DFT results

According to SevenNet-l3i5+D3(BJ) (machine-learned potential), WSTe [P-6m2] (ordered, space group P3m1, 30% unlike pairs) has an E_rel (reference: P-3m1 ordering, 10% unlike pairs) of -13.88 meV atom⁻¹.
At the PBEsol level, InAlPAs [Pmm2] (+3% shear strain between [100] and [001]) (remark: without LO-TO splitting) shows a highest-frequency Γ mode without LO–TO splitting of 400 cm^-1.
At the PBE level, In2GaAl2Sb5 [R3m] ([1-100] axis strained uniaxially by -0.5%) shows a V/N of 32.6 Å^3/atom.
At the LDA level, AgIn [C2/m] ((001) in-plane biaxial strain of -1.2%) shows a DOS within ~0.2 eV of E_F of 0.311 states/eV per atom and a mean carrier speed at the Fermi energy of 12.22 10⁵ m/s.